{"formula": "C40 VSi2", "sg": "P6422", "xc": "optB86b-vdW", "D(E) averaged from about 0.4 eV below to about 0.4 eV above E_F [states/eV per atom]": 0.468}
{"formula": "Mo3NbS2Se6", "sg": "P3m1", "case": "neutral Mo self-interstitial (Mo_i), simulation box of 36 atoms", "xc": "vdW-DF-cx", "D(E) averaged from about 0.4 eV below to about 0.4 eV above E_F [states/eV per atom]": 0.259}